Simulation summary

Within DFT-r2SCAN, Co2 O6 P1 Sb1 (Cmcm, No. 63) (remark: not the ground state) is found to have a formation energy per atom of -1.74 eV per atom.
Within rSCAN, Ir1 S3 Y4 (Cmmm, No. 65) is found to have a DOS within ~0.2 eV of E_F of 0.624 states/eV per atom.
Ga5N3PAs (R3m) was studied in PET-MAD-S 1.6 (machine-learned potential), where its elastic constant C44 equals 58.20 GPa, its ν (Hill average) equals 0.277, its Vickers hardness (empirical model) equals 9.512 GPa, its v_L (polycrystal) equals 6.083 km s⁻¹, its polycrystalline transverse sound velocity equals 3.379 km s⁻¹ and its Debye temperature (elastic) equals 454.9 K.
Within DFT-PBEsol, In1 Lu1 Sn2 (P4/nmm, No. 129) (+1.5% shear strain between [110] and [001]) is found to have a DOS within ~0.2 eV of E_F of 0.420 states/eV per atom, a total energy per atom referenced to zero strain of 0.401 meV atom⁻¹ and a τ_shear of 0.322 GPa.
Within WC, Sn4S6SeTe (R3m) is found to have an electron band mass of 0.41 m_0.
TiO2-II (Pbcn) was studied in MACE-MPA-0 (machine-learned potential), where its VRH shear modulus G equals 73.13 GPa, its E_Hill equals 194.2 GPa, its ν (Hill average) equals 0.328, its v_L (polycrystal) equals 8.257 km s⁻¹, its polycrystalline transverse sound velocity equals 4.182 km s⁻¹ and its Debye temperature (elastic) equals 635.9 K. As measured, TiO2 (P42/mnm) has a Poisson's ratio of 0.28 (296 K, purity 99.6%, sample density 4.01 g/cm3). As measured, TiO2 (phase not stated) has a Debye temperature of 760 K (calorimetric, low-temperature limit). As measured, TiO2 (rutile, P42/mnm) has a shear modulus of 108.1 GPa (isotropic polycrystalline average), a Young's modulus of 284.2 GPa (polycrystal, 298 K), a longitudinal speed of sound of 9.27 km/s (polycrystal) and a transverse speed of sound of 5.04 km/s.
Within DFT-r2SCAN, Zr6SnBi2 (P-62m) is found to have a calculated band-gap energy of 0.00 eV.
Within PET-OMat-S (machine-learned potential), TlIn4I5 (R-3m) is found to have an elastic constant C44 of 10.00 GPa, a ν (Hill average) of 0.334, a v_L (polycrystal) of 2.018 km s⁻¹, a polycrystalline transverse sound velocity of 1.006 km s⁻¹ and a Debye temperature (elastic) of 95.22 K.
Nb1 Sn1 (I4/mmm, No. 139) was studied in SCAN, where its calculated band-gap energy equals 0.00 eV.
Within MACE-MPA-0 (machine-learned potential), La1 Mo1 N2 (R-3m, No. 166) is found to have a formation energy per atom of -0.80 eV per atom.
Al4 As3 In3 P4 (R3m, No. 160) (at 6 GPa) was studied in DFT-PBEsol, where its mean atomic volume equals 21.9 A^3/atom.
Al3 B1 N6 Sc2 (R3, No. 146) (+2% biaxial strain in the (0001) plane) was studied in SOGGA, where its orientationally averaged effective hole mass (harmonic average) equals 1.115 m_0, its total energy per atom referenced to zero strain equals 6.746 meV atom⁻¹ and its ⟨σ_∥⟩ (tension positive) equals 5.044 GPa.